Calculated properties

Mo(100) slab with a single Sc-for-Mo substitution at 4.6 Å depth by rev-vdW-DF2 -> height of Sc above the clean surface's top atoms -4.58 Å, displacement of Sc from the lattice site 0.02 Å, distance from Sc to the nearest Mo 2.76 Å, Bader charge of Sc 1.19 e, largest displacement of a host atom 0.06 Å